Simulation summary

According to r2SCAN, an O atom (neighbours Ga at 1.90 Å (which has 3 O), Zn at 2.03 Å (4 O), In at 2.18 Å (6 O), In at 2.64 Å (6 O); 2.86 Å from the defect) at an O vacancy (charge +1; the missing O was bonded to 1 Ga and 2 Zn; nearest metals Ga at 1.7 Å, Zn at 2.1 Å, Zn at 2.4 Å, Ga at 3.2 Å and Ga at 3.4 Å) in amorphous InGaZnO4 (remark: a learned potential made the glass; it may ionize in a larger cell; this form is never the stable one in HSE06) has an integrated s spin density within the atom's PAW sphere of 0.010 electrons and a p contribution to the atom's net spin in its projector augmented-wave (PAW) sphere of 0.042 electrons.